Calculated properties

## Sr₂Ir₂AlSi [P4mm, #99], under biaxial strain of -3% in the (001) plane
r²SCAN results
lowest optical phonon at the zone centre (negative if imaginary): 97.63 cm⁻¹

## ordered Hf₂In₀.₅Ga₀.₅N [P6̄m2, #187]
SevenNet-0 (machine-learned potential) results
lowest optical phonon at the zone centre (negative if imaginary): 34.76 cm⁻¹

## Cd₅Sn₃Se₈ [R3̄m, #166], under biaxial strain of -3% in the (0001) plane
PET-OMat-S (machine-learned potential) results
lowest optical phonon at the zone centre (negative if imaginary): 16.41 cm⁻¹

## ordered SnSe₀.₈Te₀.₂ [I4/mmm, #139]
PET-MAD-S 1.6 (machine-learned potential) results
lowest optical phonon at the zone centre (negative if imaginary): -58.21 cm⁻¹

## CaSc₂Au₃ [P4/mmm, #123]
r²SCAN results
lowest optical phonon at the zone centre (negative if imaginary): 48.72 cm⁻¹

## KAsF₆ [R3̄, #148], uniaxial strain ∥ [0001]: +1.5%
r²SCAN results
lowest optical phonon at the zone centre (negative if imaginary): 67.25 cm⁻¹
mean electronic relative permittivity: 1.957
long-wavelength refractive index (mean over directions): 1.399
birefringence (extraordinary less ordinary index): 0.010

## Ca₂Na₂SeTeF₂ [P4mm, #99]
HSE06 results
lowest optical phonon at the zone centre (negative if imaginary): 53.17 cm⁻¹

## GaAlNP [R3m, #160], under an applied pressure of 4 GPa
r²SCAN results
lowest optical phonon at the zone centre (negative if imaginary): 114.7 cm⁻¹

## ZnYSn₂ [P4/mmm, #123]
HSE06 results
lowest optical phonon at the zone centre (negative if imaginary): 76.77 cm⁻¹

## ordered YAl₀.₅In₀.₅O₃ [P2₁/c, #14]
MACE-MPA-0+D3(BJ) (machine-learned potential) results
lowest optical phonon at the zone centre (negative if imaginary): 95.52 cm⁻¹

## TaW3 [Immm]
r²SCAN results
lowest optical phonon at the zone centre (negative if imaginary): 150.2 cm⁻¹

## hcp Ru [P63/mmc], -2% uniaxial strain along [1-100]
PBEsol results
remark: doubtful: the k-mesh, or the interpolation on it, may be too coarse
lowest optical phonon at the zone centre (negative if imaginary): 197.0 cm⁻¹

## LuScN2 [P3m1]
PBEsol results
lowest optical phonon at the zone centre (negative if imaginary): 67.20 cm⁻¹

## ordered Hg₀.₅Mg₀.₅S [P3m1, #156]
LDA results
lowest optical phonon at the zone centre (negative if imaginary): 45.27 cm⁻¹

## ordered Ba₀.₂₅Ca₀.₇₅O [Cmmm, #65]
PBEsol results
lowest optical phonon at the zone centre (negative if imaginary): 89.81 cm⁻¹
mean electronic relative permittivity: 4.059
long-wavelength refractive index (mean over directions): 2.015

## Sr₂GeO₄ [I4/mmm, #139], under biaxial strain of +0.5% in the (001) plane
PBEsol results
lowest optical phonon at the zone centre (negative if imaginary): 125.0 cm⁻¹
mean lattice thermal conductivity at 300 K: 7.522 W/(m K)
lattice thermal conductivity across the c axis at 300 K: 7.788 W/(m K)
lattice thermal conductivity along the c axis at 300 K: 6.989 W/(m K)
mean lattice thermal conductivity at 300 K with a single isotope of each element: 7.556 W/(m K)

## ZnHfN₂ [I4₁/amd, #141]
PBEsol results
lowest optical phonon at the zone centre (negative if imaginary): -90.85 cm⁻¹
mean electronic relative permittivity: 9.563
long-wavelength refractive index (mean over directions): 3.092

## Na₂HfI₆ [R3̄, #148]
rVV10 results
lowest optical phonon at the zone centre (negative if imaginary): 29.23 cm⁻¹

## Ba₃NiO₄ [R3̄c, #167], uniaxial strain ∥ [112̄0]: +1.2%
MACE-MPA-0+D3(BJ) (machine-learned potential) results
lowest optical phonon at the zone centre (negative if imaginary): 49.43 cm⁻¹

## MgWS₄ [P2/c, #13], -4.5% biaxial strain parallel to (100), zero out-of-plane strain
PBEsol results
lowest optical phonon at the zone centre (negative if imaginary): 19.83 cm⁻¹

## Ge7Sn3 [Imm2]
PBEsol results
lowest optical phonon at the zone centre (negative if imaginary): 43.69 cm⁻¹

## BeZn3Se3Te [Pmm2]
r²SCAN results
lowest optical phonon at the zone centre (negative if imaginary): 53.06 cm⁻¹

## MoGeO₂ [R3̄m, #166], uniaxial strain ∥ [112̄0]: -2%
HSE06 results
lowest optical phonon at the zone centre (negative if imaginary): 81.33 cm⁻¹

## Sr₂NH [P3̄m1, #164], at the lattice parameters of Ba₂NH
HISS+SOC results
lowest optical phonon at the zone centre (negative if imaginary): -179.6 cm⁻¹